With r²SCAN, we obtain for tetragonal YZr₂Au₃ (P4/mmm) a R(589 nm) of 52.20 %, a 589 nm refractive index of 1.553, a k at 589 nm of 2.546, a 193 nm refractive index of 2.149 and a k at 193 nm of 2.289. With r²SCAN+rVV10, we obtain for cubic VPt (Pm-3m) (constrained to the TiPt lattice) a R(589 nm) of 64.21 %, a 589 nm refractive index of 1.550, a k at 589 nm of 3.290, a 193 nm refractive index of 1.415 and a k at 193 nm of 2.223. Calculations on tetragonal Cr₃FeAl₄ (P4/mmm) with r²SCAN (remark: not the ground state) yield a R(589 nm) of 48.59 %, a 589 nm refractive index of 3.478, a k at 589 nm of 2.647, a 193 nm refractive index of 2.371 and a k at 193 nm of 2.028. Calculations on orthorhombic TiPdGe (Pnma) (-1.5% (100) biaxial strain) with r²SCAN yield a R(589 nm) of 54.92 %, a 589 nm refractive index of 3.301, a k at 589 nm of 3.285, a 193 nm refractive index of 1.651 and a k at 193 nm of 1.938. Calculations on trigonal Cu₇Si₂ (P-3m1) with PBEsol yield a R(589 nm) of 48.62 %, a 589 nm refractive index of 2.530, a k at 589 nm of 2.690 and a k at 193 nm of 2.083. With SCAN, we obtain for orthorhombic MgCd₃Se₂Te₂ (Cmmm) a R(589 nm) of 35.54 %, a 589 nm refractive index of 3.900, a k at 589 nm of 0.438, a 193 nm refractive index of 1.296 and a k at 193 nm of 1.822. Calculations on monoclinic Zr₂TiPd₂Ni₂As₄ (Pm) (+3% (001) biaxial strain) with PBEsol yield a R(589 nm) of 51.17 %, a 589 nm refractive index of 3.610, a k at 589 nm of 2.885, a 193 nm refractive index of 1.790 and a k at 193 nm of 2.150. With PBEsol, we obtain for hexagonal AgVS₂ (P6₃/mmc) a R(589 nm) of 44.17 %, a 589 nm refractive index of 2.476, a k at 589 nm of 2.379, a 193 nm refractive index of 1.156 and a k at 193 nm of 1.806. Calculations on tetragonal V₂Cu₅Ni (P-4m2) with PBEsol yield a R(589 nm) of 52.35 %, a 589 nm refractive index of 3.753, a k at 589 nm of 2.985, a 193 nm refractive index of 1.970 and a k at 193 nm of 1.419. With r²SCAN, we obtain for cubic Pd₆Cu₂B (Fm-3m) a R(589 nm) of 62.04 %, a 589 nm refractive index of 2.206, a k at 589 nm of 3.601 and a k at 193 nm of 1.474. Calculations on tetragonal La₂Ni₄InSi₃ (P-4m2) with PBEsol yield a R(589 nm) of 51.79 %, a 589 nm refractive index of 2.562, a k at 589 nm of 2.927, a 193 nm refractive index of 1.858 and a k at 193 nm of 2.136. With PBEsol, we obtain for orthorhombic HfSn₂ (Cmcm) (shear strain of +1.5% between the [001] and [010] directions) a R(589 nm) of 58.72 %, a 589 nm refractive index of 4.065, a k at 589 nm of 3.707, a 193 nm refractive index of 0.887 and a k at 193 nm of 2.823.